Simulation summary

rhombohedral In$_{2}$Al$_{3}$As$_{5}$ (R3m, #160) (+2% (0001) biaxial strain) was studied in LDA, where its lattice parameter along the a axis equals 4.177 Å, its c-axis length equals 49.66 Å, its density ρ equals 4.550 g/cm³, its average nearest-neighbor distance equals 2.491 Å, its d$_{min}$(Al–first shell) equals 2.430 Å and its maximum first-shell Al–neighbour separation r$_{max}$ equals 2.519 Å.